Calculated properties

Formula	System	Theory	Remark	Result
4-atom antimony cluster on the (111) surface of silicon, each top Si atom capped by one H	lowest total energy among the structures sampled, no cluster-surface reaction	r2SCAN+rVV10	this method missed its lab check; rests on an intact structure that is metastable against reacting with the surface	E_b/n relative to isolated adatoms (positive = attractive) 2.20 eV; E_(N−1) + E_1 − E_N (adsorbed clusters and isolated adatom) 3.70 eV; fragmentation energy, N → 2 + 2 atoms, both fragments adsorbed 3.35 eV
tin cluster (n = 3) on a bare TiN(100) substrate	lowest total energy among the structures sampled, no cluster-surface reaction	PBEsol	the same calculation in r2SCAN+rVV10 missed its lab check	E_b/n relative to isolated adatoms (positive = attractive) 0.26 eV; E_(N−1) + E_1 − E_N (adsorbed clusters and isolated adatom) 0.20 eV
zinc cluster (n = 2) on a bare AlN(10-10) substrate	lowest total energy among the structures sampled, no cluster-surface reaction	rev-vdW-DF2	the same calculation in r2SCAN+rVV10 missed its lab check; a cluster changed between flat and heaped in this method; the heaped form may be barely stable, or a saddle	E_b/n relative to isolated adatoms (positive = attractive) -0.02 eV; E_(N−1) + E_1 − E_N (adsorbed clusters and isolated adatom) -0.05 eV; formation energy per atom with respect to bulk metal 0.38 eV; E_b/n relative to isolated gas-phase atoms (positive = bound) 0.73 eV
supported Cu_6 cluster on 1L HfS2 (1T polytype)	lowest total energy among the structures sampled, no cluster-surface reaction	rev-vdW-DF2	the same calculation in r2SCAN+rVV10 missed its lab check	E_b/n relative to isolated adatoms (positive = attractive) -0.13 eV; E_(N−1) + E_1 − E_N (adsorbed clusters and isolated adatom) 0.11 eV; formation energy per atom with respect to bulk metal 1.15 eV; E_b/n relative to isolated gas-phase atoms (positive = bound) 2.45 eV; fragmentation energy, N → 4 + 2 atoms, both fragments adsorbed 0.52 eV; fragmentation energy, N → 3 + 3 atoms, both fragments adsorbed 0.73 eV
cluster of 4 Ir atoms on the bare (0001) surface of α-Al2O3	lowest total energy among the structures sampled, no cluster-surface reaction	HSE06+D3(BJ)//r2SCAN+rVV10	the same calculation in r2SCAN+rVV10 missed its lab check; the program warned about an electronic state	E_b/n relative to isolated adatoms (positive = attractive) 2.12 eV; E_b/n relative to isolated gas-phase atoms (positive = bound) 4.15 eV; fragmentation energy, N → 2 + 2 atoms, both fragments adsorbed 2.85 eV
clean Ta-terminated θ-TaN(0001) surface with an adsorbed Sn_4 cluster	lowest total energy among the structures sampled, no cluster-surface reaction	r2SCAN+rVV10	this method missed its lab check; a larger cell may hold a lower, longer shape; the program warned about an electronic state; the slab's magnetism may be an artefact	E_b/n relative to isolated adatoms (positive = attractive) 0.18 eV; E_(N−1) + E_1 − E_N (adsorbed clusters and isolated adatom) 0.19 eV; E_b/n relative to isolated gas-phase atoms (positive = bound) 4.92 eV; fragmentation energy, N → 2 + 2 atoms, both fragments adsorbed 0.13 eV
3-atom rhodium nucleus on the clean monoclinic HfO2(-111) surface	lowest total energy among the structures sampled, no cluster-surface reaction	r2SCAN+rVV10	this method missed its lab check; rests on an intact structure that is metastable against reacting with the surface	E_b/n relative to isolated adatoms (positive = attractive) 0.84 eV; E_(N−1) + E_1 − E_N (adsorbed clusters and isolated adatom) 1.19 eV
Ir6 cluster adsorbed on the bare WC(0001) surface with W termination	lowest total energy among the structures sampled, no cluster-surface reaction	PBEsol	the same calculation in r2SCAN+rVV10 missed its lab check; a larger cell may hold a lower, longer shape	E_b/n relative to isolated adatoms (positive = attractive) 0.36 eV; E_(N−1) + E_1 − E_N (adsorbed clusters and isolated adatom) 0.77 eV; formation energy per atom with respect to bulk metal -0.09 eV; E_b/n relative to isolated gas-phase atoms (positive = bound) 8.47 eV; fragmentation energy, N → 4 + 2 atoms, both fragments adsorbed 1.10 eV; fragmentation energy, N → 3 + 3 atoms, both fragments adsorbed 0.88 eV
cluster of 6 Ag atoms on Cu(111)	lowest total energy among the structures sampled, no cluster-surface reaction	PBEsol	the same calculation in r2SCAN+rVV10 missed its lab check; a larger cell may hold a lower, longer shape	E_b/n relative to isolated adatoms (positive = attractive) 0.24 eV; E_(N−1) + E_1 − E_N (adsorbed clusters and isolated adatom) 0.40 eV; formation energy per atom with respect to bulk metal 0.23 eV; E_b/n relative to isolated gas-phase atoms (positive = bound) 2.86 eV; fragmentation energy, N → 4 + 2 atoms, both fragments adsorbed 0.65 eV; fragmentation energy, N → 3 + 3 atoms, both fragments adsorbed 0.75 eV
aluminum cluster (n = 3) on a bare GaN(10-10) substrate	lowest total energy among the structures sampled, no cluster-surface reaction	PBEsol	the same calculation in r2SCAN+rVV10 missed its lab check	E_b/n relative to isolated adatoms (positive = attractive) 0.52 eV; E_(N−1) + E_1 − E_N (adsorbed clusters and isolated adatom) 0.75 eV; formation energy per atom with respect to bulk metal 0.33 eV; E_b/n relative to isolated gas-phase atoms (positive = bound) 3.48 eV
Ta_3 cluster on α-cristobalite SiO2(101) with 4.9 single silanols per nm²	lowest total energy among the structures sampled, no cluster-surface reaction	r2SCAN+rVV10	this method missed its lab check; may include a change of the surface itself; a much lower form may have been missed; rests on an intact structure that is metastable against reacting with the surface	E_b/n relative to isolated adatoms (positive = attractive) 2.86 eV; E_(N−1) + E_1 − E_N (adsorbed clusters and isolated adatom) 4.65 eV; formation energy per atom with respect to bulk metal 4.23 eV; E_b/n relative to isolated gas-phase atoms (positive = bound) 4.08 eV
3-atom Rh cluster on Ru(0001), with a full layer of H in fcc hollows	lowest-energy structure found, surface reactions included	PBEsol	the same calculation in r2SCAN+rVV10 missed its lab check; it reacts with the surface, and a lower structure may well be missing	E_b/n relative to isolated adatoms (positive = attractive) 0.75 eV; formation energy per atom with respect to bulk metal 1.05 eV; E_b/n relative to isolated gas-phase atoms (positive = bound) 5.62 eV
4-atom bismuth nucleus on the graphene surface	lowest total energy among the structures sampled, no cluster-surface reaction	rev-vdW-DF2	the same calculation in r2SCAN+rVV10 missed its lab check	E_b/n relative to isolated adatoms (positive = attractive) 2.18 eV; E_(N−1) + E_1 − E_N (adsorbed clusters and isolated adatom) 3.58 eV; E_b/n relative to isolated gas-phase atoms (positive = bound) 2.36 eV; fragmentation energy, N → 2 + 2 atoms, both fragments adsorbed 2.88 eV
5-atom Sb nucleus on a substrate-free MoS2 monolayer with one S vacancy for every 16 top S sites	lowest total energy among the structures sampled, no cluster-surface reaction	r2SCAN+rVV10	this method missed its lab check; each separated part has a vacancy of its own	E_b/n relative to isolated adatoms (positive = attractive) -0.60 eV; E_(N−1) + E_1 − E_N (adsorbed clusters and isolated adatom) -0.48 eV; fragmentation energy, N → 3 + 2 atoms, both fragments adsorbed 1.11 eV
cluster of 3 Al atoms on Ta(110)	lowest total energy among the structures sampled, no cluster-surface reaction	RPBE	the same calculation in r2SCAN+rVV10 missed its lab check	E_b/n relative to isolated adatoms (positive = attractive) 0.23 eV; E_(N−1) + E_1 − E_N (adsorbed clusters and isolated adatom) 0.37 eV; formation energy per atom with respect to bulk metal -0.37 eV; E_b/n relative to isolated gas-phase atoms (positive = bound) 3.53 eV